{"formula": "ZrS", "sg": "P4/nmm", "case": "-1% biaxial strain in the (100) plane", "xc": "r²SCAN", "density of states within about 0.2 eV of the Fermi level [states/eV per atom]": 0.592, "mean Fermi velocity [10⁵ m/s]": 5.288, "energy relative to the unstrained cell [meV/atom]": 1.933, "mean in-plane stress, positive in tension [GPa]": -1.627}